Compound & Space group & Theory & Remark & Formation energy per atom [eV/atom] \\
\hline
HfZrTiSiO₈ & I4̄m2 & DFT (LDA) & doubtful: it includes the strain energy of another functional's geometry & -3.55 \\
TaWMo & Cmmm & PET-MAD-S 1.6 (machine-learned potential) & - & -0.06 \\
Be2AlNi3 & P-3m1 & DFT-PBE & - & -0.48 \\
SrHfZn₂Cd₂Sb₄ & P2/m & DFT-PBEsol & - & -0.21 \\